When electrons in GaAl4Sb5 in Imm2 is calculated with r2SCAN + SOC, the thermoelectric power at 900 K and a carrier density of 1e+18 cm⁻³ is -654 μV K⁻¹, the thermoelectric power at 900 K and a carrier density of 1e+19 cm⁻³ is -466 μV K⁻¹, the thermoelectric power at 900 K and a carrier density of 1e+20 cm⁻³ is -276 μV K⁻¹ and the thermoelectric power at 900 K and a carrier density of 1e+21 cm⁻³ is -118 μV K⁻¹.

When valence-band holes in orthorhombic rubidium permanganate (RbMnO4) in Pnma, no. 62 is calculated with r2SCAN + SOC (remark: The holes are so heavy that they may hop rather than move in bands, which the calculation assumes), the thermoelectric power at 900 K and a carrier density of 1e+18 cm⁻³ is 878 μV K⁻¹, the thermoelectric power at 900 K and a carrier density of 1e+19 cm⁻³ is 680 μV K⁻¹, the thermoelectric power at 900 K and a carrier density of 1e+20 cm⁻³ is 481 μV K⁻¹ and the thermoelectric power at 900 K and a carrier density of 1e+21 cm⁻³ is 284 μV K⁻¹.

We ran r2SCAN + SOC on valence-band holes in trigonal strontium metavanadate (SrV2O6) in P-31m, no. 162 and found that its thermoelectric power at 900 K and a carrier density of 1e+18 cm⁻³ is 860 μV K⁻¹, its thermoelectric power at 900 K and a carrier density of 1e+19 cm⁻³ is 662 μV K⁻¹, its thermoelectric power at 900 K and a carrier density of 1e+20 cm⁻³ is 464 μV K⁻¹ and its thermoelectric power at 900 K and a carrier density of 1e+21 cm⁻³ is 270 μV K⁻¹.

We ran HSE06 + SOC on conduction electrons in monoclinic ScSe2 in C2/m, no. 12 and found that its thermoelectric power at 900 K and a carrier density of 1e+18 cm⁻³ is -486 μV K⁻¹, its thermoelectric power at 900 K and a carrier density of 1e+19 cm⁻³ is -424 μV K⁻¹, its thermoelectric power at 900 K and a carrier density of 1e+20 cm⁻³ is -235 μV K⁻¹ and its thermoelectric power at 900 K and a carrier density of 1e+21 cm⁻³ is -80 μV K⁻¹.

When conduction electrons in monoclinic Bi2(SeO3)2(SeO4) in C2/c, no. 15 is calculated with r2SCAN + SOC, the thermoelectric power at 900 K and a carrier density of 1e+18 cm⁻³ is -784 μV K⁻¹, the thermoelectric power at 900 K and a carrier density of 1e+19 cm⁻³ is -586 μV K⁻¹, the thermoelectric power at 900 K and a carrier density of 1e+20 cm⁻³ is -388 μV K⁻¹ and the thermoelectric power at 900 K and a carrier density of 1e+21 cm⁻³ is -197 μV K⁻¹.

We ran r2SCAN + SOC on holes in BaMgSnSb2 in Cmc21 (remark: The undoped crystal's own electrons and holes change the coefficient by 10 μV/K or more up to 10²¹ per cm³ at 300 K, up to 10²¹ at 600 K and up to 10²¹ at 900 K, and the second set's often at heavier doping and lower temperature too. Those values, of which some even have their sign reversed, hang on the overlap, and on giving electrons and holes the same relaxation time. r2SCAN can close a real gap. HSE06 gives these bands no gap) and found that its thermoelectric power at 900 K and a carrier density of 1e+18 cm⁻³ is -19 μV K⁻¹, its thermoelectric power at 900 K and a carrier density of 1e+19 cm⁻³ is -19 μV K⁻¹, its thermoelectric power at 900 K and a carrier density of 1e+20 cm⁻³ is -14 μV K⁻¹ and its thermoelectric power at 900 K and a carrier density of 1e+21 cm⁻³ is 37 μV K⁻¹.

When conduction electrons in monoclinic platinum pyrophosphate (PtP2O7) in P2_1/c, no. 14 is calculated with r2SCAN + SOC, the thermoelectric power at 900 K and a carrier density of 1e+18 cm⁻³ is -726 μV K⁻¹, the thermoelectric power at 900 K and a carrier density of 1e+19 cm⁻³ is -528 μV K⁻¹, the thermoelectric power at 900 K and a carrier density of 1e+20 cm⁻³ is -332 μV K⁻¹ and the thermoelectric power at 900 K and a carrier density of 1e+21 cm⁻³ is -158 μV K⁻¹.

We ran HSE06 + SOC on valence-band holes in tetragonal MgCdSn2As4 in I-4, no. 82 and found that its thermoelectric power at 900 K and a carrier density of 1e+18 cm⁻³ is 574 μV K⁻¹, its thermoelectric power at 900 K and a carrier density of 1e+19 cm⁻³ is 445 μV K⁻¹, its thermoelectric power at 900 K and a carrier density of 1e+20 cm⁻³ is 258 μV K⁻¹ and its thermoelectric power at 900 K and a carrier density of 1e+21 cm⁻³ is 113 μV K⁻¹.

We ran r2SCAN + SOC on conduction electrons in rhombohedral CaSb2Te4 in R-3m, no. 166 (remark: The undoped crystal's own electrons and holes change the coefficient by 10 μV/K or more up to 10¹⁸ per cm³ at 600 K and up to 10¹⁹ at 900 K, and the second set's often at heavier doping and lower temperature too. Those values hang on the gap, and on giving electrons and holes the same relaxation time. r2SCAN usually makes a gap too narrow. HSE06 gives these bands a gap of 0.53 eV) and found that its thermoelectric power at 900 K and a carrier density of 1e+18 cm⁻³ is -109 μV K⁻¹, its thermoelectric power at 900 K and a carrier density of 1e+19 cm⁻³ is -251 μV K⁻¹, its thermoelectric power at 900 K and a carrier density of 1e+20 cm⁻³ is -164 μV K⁻¹ and its thermoelectric power at 900 K and a carrier density of 1e+21 cm⁻³ is -78 μV K⁻¹.

When conduction electrons in rhombohedral CaBiO3 in R3, no. 146 is calculated with HSE06 + SOC (remark: The electrons are so heavy that they may hop rather than move in bands, which the calculation assumes), the thermoelectric power at 900 K and a carrier density of 1e+18 cm⁻³ is -823 μV K⁻¹, the thermoelectric power at 900 K and a carrier density of 1e+19 cm⁻³ is -625 μV K⁻¹, the thermoelectric power at 900 K and a carrier density of 1e+20 cm⁻³ is -426 μV K⁻¹ and the thermoelectric power at 900 K and a carrier density of 1e+21 cm⁻³ is -224 μV K⁻¹.

When valence-band holes in tetragonal Ga2SbP in P-4m2, no. 115 is calculated with r2SCAN + SOC (remark: The undoped crystal's own electrons and holes change the coefficient by 10 μV/K or more up to 10¹⁸ per cm³ at 600 K and up to 10¹⁹ at 900 K, and the second set's often at heavier doping and lower temperature too. Those values, of which some even have their sign reversed, hang on the gap, and on giving electrons and holes the same relaxation time. r2SCAN usually makes a gap too narrow. HSE06 gives these bands a gap of 0.68 eV), the thermoelectric power at 900 K and a carrier density of 1e+18 cm⁻³ is -18 μV K⁻¹, the thermoelectric power at 900 K and a carrier density of 1e+19 cm⁻³ is 304 μV K⁻¹, the thermoelectric power at 900 K and a carrier density of 1e+20 cm⁻³ is 205 μV K⁻¹ and the thermoelectric power at 900 K and a carrier density of 1e+21 cm⁻³ is 95 μV K⁻¹.

We ran r2SCAN + SOC on holes in half-Heusler HfRhSb in F-43m (remark: The undoped crystal's own electrons and holes change the coefficient by 10 μV/K or more up to 10¹⁸ per cm³ at 900 K, and the second set's often at heavier doping and lower temperature too. Those values hang on the gap, and on giving electrons and holes the same relaxation time. HSE06 gives these bands a gap of 1.44 eV) and found that its thermoelectric power at 900 K and a carrier density of 1e+18 cm⁻³ is 668 μV K⁻¹, its thermoelectric power at 900 K and a carrier density of 1e+19 cm⁻³ is 500 μV K⁻¹, its thermoelectric power at 900 K and a carrier density of 1e+20 cm⁻³ is 305 μV K⁻¹ and its thermoelectric power at 900 K and a carrier density of 1e+21 cm⁻³ is 132 μV K⁻¹.

We ran r2SCAN + SOC on conduction electrons in tetragonal Ba2HfTiO6 in P4mm, no. 99 and found that its thermoelectric power at 900 K and a carrier density of 1e+18 cm⁻³ is -672 μV K⁻¹, its thermoelectric power at 900 K and a carrier density of 1e+19 cm⁻³ is -474 μV K⁻¹, its thermoelectric power at 900 K and a carrier density of 1e+20 cm⁻³ is -281 μV K⁻¹ and its thermoelectric power at 900 K and a carrier density of 1e+21 cm⁻³ is -126 μV K⁻¹.

We ran HSE06 + SOC on conduction electrons in monoclinic Ag2CdSiTe3Se in Cm, no. 8 and found that its thermoelectric power at 900 K and a carrier density of 1e+18 cm⁻³ is -415 μV K⁻¹, its thermoelectric power at 900 K and a carrier density of 1e+19 cm⁻³ is -237 μV K⁻¹ and its thermoelectric power at 900 K and a carrier density of 1e+20 cm⁻³ is -129 μV K⁻¹.

When electrons in LuMoO4Cl in P-1 is calculated with r2SCAN + SOC, the thermoelectric power at 900 K and a carrier density of 1e+18 cm⁻³ is -740 μV K⁻¹, the thermoelectric power at 900 K and a carrier density of 1e+19 cm⁻³ is -542 μV K⁻¹, the thermoelectric power at 900 K and a carrier density of 1e+20 cm⁻³ is -345 μV K⁻¹ and the thermoelectric power at 900 K and a carrier density of 1e+21 cm⁻³ is -164 μV K⁻¹.

When conduction electrons in monoclinic Ba2Hf3O8 in C2/m, no. 12 is calculated with r2SCAN + SOC, the thermoelectric power at 900 K and a carrier density of 1e+18 cm⁻³ is -727 μV K⁻¹, the thermoelectric power at 900 K and a carrier density of 1e+19 cm⁻³ is -529 μV K⁻¹, the thermoelectric power at 900 K and a carrier density of 1e+20 cm⁻³ is -334 μV K⁻¹ and the thermoelectric power at 900 K and a carrier density of 1e+21 cm⁻³ is -155 μV K⁻¹.